DFT results

Task: estimate the RPBE//r²SCAN+rVV10 result for the etch step (*Ge)SiCl3 + *Ge-Cl → *Ge-*Ge + SiCl4(g), where the two that stay were already bonded before the step (SiCl4 leaving, with a neighbour's Cl; once the site has reacted with 2 HCl) on Si0.5Ge0.5(100)-(2×1), with one Cl on each dimer atom (at the Si that starts bonded to Cl at 2.03, Cl at 2.03, Cl at 2.04 and Ge at 2.43 Å, whose 2.43 Å bond breaks, 1.22 nm² cell) (remark: r2SCAN+rVV10 missed its lab check on barriers; includes the strain of a crowded layer; one random arrangement of the alloy).
Answer: activation barrier 0.50 eV